DFT results

Task: estimate the HSE06 result for wurtzite GaN co-doped with Zn on 4.17% of cation sites and O on 4.17% of anion sites (fully relaxed, single Ga46Zn2N46O2 SQS) (remark: this method missed its lab check).
Answer: calculated E_gap (counting any defect levels) 3.1 eV

Task: estimate the r2SCAN result for monoclinic (P21/c) Hf0.5Zr0.5O2 with Si on 18.8% of the cation sites (stress-free, one quasi-random Hf13Zr13Si6O64 cell) (remark: not checked against measurements; the monoclinic phase is strongly distorted).
Answer: calculated E_gap (counting any defect levels) 4.3 eV

Q: What does HSE06 on r2SCAN+rVV10 geometries give for Ga,Nb co-doped antipolar orthorhombic Pbca ZrO2 with 6.25% Ga and 6.25% Nb on the cation sites (fully relaxed, single Zr28Ga2Nb2O64 SQS) (remark: not checked against measurements)?
A: The calculated E_gap (counting any defect levels) is 4.7 eV.

Q: What does r2SCAN+rVV10 give for planar-constrained hexagonal h-Al0.75Sc0.25N with 12.5% of the cations replaced by Y (fully relaxed, single Al30Sc12Y6N48 SQS) (remark: the same calculation in HSE06 missed its lab check)?
A: The calculated E_gap (counting any defect levels) is 1.9 eV.

Task: estimate the HSE06 on r2SCAN+rVV10 geometries result for tetragonal (P42/nmc) Hf0.5Zr0.5O2 co-doped with Al on 6.25% and Ga on 6.25% of the cation sites, with compensating vacancies on 3.12% of the O sites (fully relaxed, single Hf14Zr14Al2Ga2O62 SQS) (remark: not checked against measurements; the tetragonal cell is distorted, and is tetragonal only on average).
Answer: calculated E_gap (counting any defect levels) 5.5 eV

Q: What does HSE06 on r2SCAN+rVV10 geometries give for the 180-degree domain wall lying in (100) in ferroelectric Pca21 Hf0.75Ce0.25O2 (with the tetragonal pattern kept and the polar layers shifted by half a cell, cations ordered with one Ce in each 12-atom cell) (remark: not checked against measurements)?
A: The calculated E_gap (of a single domain, on the supercell's k-mesh) is 3.8 eV, the calculated E_gap (with the walls, on the supercell's k-mesh) is 3.8 eV, the VBM position relative to the single-domain VBM is -0.01 eV and the CBM relative to the single-domain CBM is -0.06 eV.

Q: What does r2SCAN give for La-doped tetragonal (P42/nmc) ZrO2 with La on 12.5% of cation sites and compensating vacancies on 3.12% of O sites (in-plane lattice fixed to the polar phase's (001) plane at 0% biaxial strain, most stable orientation of this phase, one Zr28La4O62 special quasirandom structure) (remark: not checked against measurements; the tetragonal cell is distorted, and is tetragonal only on average)?
A: The calculated E_gap (counting any defect levels) is 4.2 eV.

Q: What does DD-PBE0 on r2SCAN+rVV10 geometries give for the 16-formula-unit rutile TiO2 cell containing 3 Sc in place of Ti and 1 more in interstitial positions (lowest in energy of the arrangements tried, cell shape and volume relaxed, space group P1) (remark: not checked against measurements; the rutile cell can't hold a distortion that may lower it)?
A: The calculated E_gap is 3.9 eV.

Q: What does HSE06 on r2SCAN+rVV10 geometries give for monoclinic (P21/c) HfO2 with N on 3.12% of the anion sites and compensating vacancies on 1.56% of the O sites (stress-free, Hf32O61N2 cell) (remark: not checked against measurements)?
A: The calculated E_gap (counting any defect levels) is 5.0 eV.

Q: What does HSE06 on r2SCAN+rVV10 geometries give for planar-constrained hexagonal h-ZnO with 16.7% of the cations replaced by Cd (fully relaxed, single Zn40Cd8O48 SQS) (remark: this method missed its lab check)?
A: The calculated E_gap (counting any defect levels) is 2.3 eV.

Task: estimate the r2SCAN result for wz-AlN:Ca,Hf with 16.7% Ca and 16.7% Hf as percentages of all cation sites ((0001) growth plane, +2% biaxial strain, disorder represented by a single quasi-random Al32Ca8Hf8N48 supercell) (remark: the same calculation in HSE06 missed its lab check).
Answer: calculated E_gap (counting any defect levels) 2.1 eV

Task: estimate the HSE06 on r2SCAN+rVV10 geometries result for polar o-HfO2 co-doped with cation-site Ta (6.25%) and anion-site N (3.12%) (fully relaxed, single Hf30Ta2O62N2 SQS) (remark: not checked against measurements).
Answer: calculated E_gap (counting any defect levels) 5.0 eV

Q: What does HSE06 on r2SCAN+rVV10 geometries give for planar-constrained hexagonal h-GaN with 8.33% of the cations replaced by Zn and 8.33% by Si (fully relaxed, single Ga40Zn4Si4N48 SQS) (remark: this method missed its lab check)?
A: The calculated E_gap (counting any defect levels) is 2.7 eV.

Q: What does r2SCAN+rVV10 give for the MoSSe/WSe2 van der Waals bilayer (AbA CbC, upper layer ordered Se-Mo-S from the interface) (bottom-up stacking notation, uppercase anions, strained into a commensurate 1×1 cell) (remark: not checked against measurements)?
A: The calculated E_gap is 1.3 eV.

Q: What does HSE06 on r2SCAN+rVV10 geometries give for HfO2 (polar orthorhombic Pca2₁) doped with Gd on 6.25% of the cation sublattice and charge-balanced by vacancies on 1.56% of O sites ((111) growth plane, -3% biaxial strain, disorder represented by a single quasi-random Hf30Gd2O63 supercell) (remark: not checked against measurements; 4f levels left out)?
A: The calculated E_gap (counting any defect levels) is 4.8 eV.

Q: What does r2SCAN+rVV10 give for wz-GaN:Be,Sn with 25% Be and 25% Sn as percentages of all cation sites (fully relaxed, single Ga24Be12Sn12N48 SQS) (remark: the same calculation in HSE06 missed its lab check)?
A: The calculated E_gap (counting any defect levels) is 1.4 eV.

Q: What does HSE06 on r2SCAN+rVV10 geometries give for ZrO2 (polar orthorhombic Pca2₁) doped with Ca on 3.12% of the cation sublattice and charge-balanced by vacancies on 1.56% of O sites (ε = -3% (biaxial), (001) film, Zr31CaO63 SQS supercell, uniform P reversal, oxygen moving across the cation planes via a Pbcm structure)?
A: The calculated E_gap (at the transition state) is 4.8 eV.

Task: estimate the LDA result for perovskite SrTiO3 with 3 Ba for Sr in 4 formula units (lowest arrangement found, (001) film clamped to the lattice of SrRuO3, space group P4mm) (remark: not checked against measurements; for one orientation of the dopants).
Answer: calculated E_gap 1.9 eV

Task: estimate the rev-vdW-DF2 result for a single WSe2 layer in the AcA position atop an AbA BaB-stacked MoSe2 homobilayer (bottom-up stacking notation, uppercase anions, strained into a commensurate 1×1 cell) (remark: not checked against measurements).
Answer: calculated E_gap 1.0 eV

Task: estimate the HSE06 on r2SCAN+rVV10 geometries result for the perovskite compound LaAlO3 (pseudomorphic (001) layer, equibiaxial strain -1%, crystal symmetry I4/mcm) (remark: not checked against measurements).
Answer: calculated E_gap 4.8 eV

Q: What does HSE06 on r2SCAN+rVV10 geometries give for wurtzite-type Ga0.75Sc0.25N containing O at 12.5% of anion sites and charge-balancing cation vacancies at 4.17% of cation sites (zero external stress, single Ga34Sc12N42O6 SQS cell, lowest-lying free (unconstrained) switching path found, 48-f.u. cell)?
A: The calculated E_gap (at the transition state) is 3.4 eV.

Task: estimate the HSE06 on r2SCAN+rVV10 geometries result for wurtzite ZnO with Ca on 8.33% of the cation sites ((0001) film at +2% biaxial strain, one quasi-random Zn44Ca4O48 cell) (remark: this method missed its lab check).
Answer: calculated E_gap (counting any defect levels) 2.8 eV

Q: What does HSE06 on r2SCAN+rVV10 geometries give for oxygen-deficient antipolar Pbca HfO2 with cation fractions of 12.5% Gd and 6.25% Ce compensated by vacancies at 3.12% of the oxygen positions (fully relaxed, single Hf26Gd4Ce2O62 SQS) (remark: not checked against measurements; 4f levels left out)?
A: The calculated E_gap (counting any defect levels) is 3.6 eV.

Task: estimate the r2SCAN result for monoclinic Hf0.5Zr0.5O2 of space group P21/c doped with Gd (6.25% of cation sites) and Ti (3.12% of cation sites), compensated by vacancies on 1.56% of O sites (fully relaxed, single Zr15Hf14Gd2TiO63 SQS) (remark: not checked against measurements; 4f levels left out).
Answer: calculated E_gap (counting any defect levels) 3.1 eV